With GGA-PBE, we obtain for spinel cobalt orthosilicate (+2% uniaxial strain along [001], other dimensions held) a mean distance to the nearest neighbour of 1.794 Å, a shortest distance from Co to its first shell of neighbours of 2.103 Å and a longest distance from Co to its first shell of neighbours of 2.145 Å.
With GGA-PBE, we obtain for an isolated sheet of ordered In<sub>0.75</sub>Ga<sub>0.25</sub>Se<sub>0.75</sub>S<sub>0.25</sub> (-2.4% biaxial strain in its plane) a mean distance to the nearest neighbour of 2.539 Å, a height between the outermost atoms of 5.391 Å, a shortest distance from Ga to its first shell of neighbours of 2.480 Å and a longest distance from Ga to its first shell of neighbours of 2.667 Å.
Calculations on In<sub>2</sub>NAs (Pmn2<sub>1</sub>) (on the lattice of In2NSb) with r²SCAN yield a mean distance to the nearest neighbour of 2.352 Å and a mean distance from the As site to its 7 nearest neighbours of 3.161 Å.
With r²SCAN, we obtain for Ni<sub>7</sub>AuIn<sub>4</sub> (P2/m) (+1.5% shear strain between [100] and [010]) a mean distance to the nearest neighbour of 2.568 Å, a shortest distance from In to its first shell of neighbours of 2.514 Å and a longest distance from In to its first shell of neighbours of 3.337 Å.
With PBE+D3(BJ), we obtain for TaZrS<sub>3</sub>Te (P3m1) (on the lattice of TaMoS3Te) a mean distance to the nearest neighbour of 2.546 Å and a mean distance from the Zr site to its 3 nearest neighbours of 2.467 Å.
Calculations on Zn<sub>3</sub>InGaO<sub>6</sub> (R3m) (+3.6% biaxial strain in the (0001) plane, other dimensions held) with GGA-PBEsol yield a mean distance to the nearest neighbour of 2.010 Å, a shortest distance from In to its first shell of neighbours of 2.239 Å and a longest distance from In to its first shell of neighbours of 2.244 Å.
With rev-vdW-DF2, we obtain for ordered GeS<sub>0.25</sub>Se<sub>0.5</sub>Te<sub>0.25</sub> (Pm) (+1.12% shear strain between [100] and [010]) a mean distance to the nearest neighbour of 2.557 Å, a shortest distance from Se to its first shell of neighbours of 2.579 Å and a longest distance from Se to its first shell of neighbours of 2.620 Å.
Calculations on RhGe (Pnma) (+1.2% shear strain between [001] and [010]) with GGA-PBE yield a mean distance to the nearest neighbour of 2.493 Å, a shortest distance from Ge to its first shell of neighbours of 2.493 Å and a longest distance from Ge to its first shell of neighbours of 2.914 Å.
Calculations on NbPtAl<sub>2</sub> (I-4m2) (on the lattice of NbNiAl2) with GGA-PBEsol yield a mean distance to the nearest neighbour of 2.668 Å and a mean distance from the Pt site to its 12 nearest neighbours of 2.733 Å.
With GGA-PBEsol, we obtain for V<sub>3</sub>Te<sub>4</sub> (C2/m) (on the lattice of V3Se4) a mean distance to the nearest neighbour of 2.497 Å and a mean distance from the Te site to its first shell of neighbours of 2.553 Å.
Calculations on NbWMo<sub>2</sub>S<sub>8</sub> (Pmm2) (+4.5% shear strain between [100] and [001]) with r²SCAN+D3(BJ) yield a mean distance to the nearest neighbour of 2.397 Å, a shortest distance from W to its first shell of neighbours of 2.394 Å and a longest distance from W to its first shell of neighbours of 2.429 Å.
Calculations on ordered Sn<sub>0.5</sub>Si<sub>0.5</sub>O<sub>2</sub> (Fmmm) (on the lattice of GeSiO4) with r²SCAN yield a mean distance to the nearest neighbour of 1.645 Å and a mean distance from the Sn site to its 4 nearest neighbours of 1.833 Å.
Calculations on ilmenite sodium antimonate (+2.4% biaxial strain in the (0001) plane, other dimensions held) with GGA-PBE yield a mean distance to the nearest neighbour of 2.109 Å, a shortest distance from Sb to its first shell of neighbours of 2.039 Å and a longest distance from Sb to its first shell of neighbours of 2.063 Å.
With GGA-PBE, we obtain for MgCu<sub>2</sub>Se<sub>2</sub> (P-4m2) (+1% uniaxial strain along [100], other dimensions held) a mean distance to the nearest neighbour of 2.551 Å, a shortest distance from Se to its first shell of neighbours of 2.522 Å and a longest distance from Se to its first shell of neighbours of 2.618 Å.
With PBE+D3(BJ), we obtain for BiSbTe2 (P3m1) (+2.4% uniaxial strain along [1-100], other dimensions held) a mean distance to the nearest neighbour of 3.060 Å, a shortest distance from Bi to its first shell of neighbours of 3.001 Å and a longest distance from Bi to its first shell of neighbours of 3.286 Å.
With GGA-PBE, we obtain for Ba<sub>2</sub>OSe (P3m1) (on the lattice of Ba2OTe) a mean distance to the nearest neighbour of 2.833 Å and a mean distance from the Se site to its 4 nearest neighbours of 3.181 Å.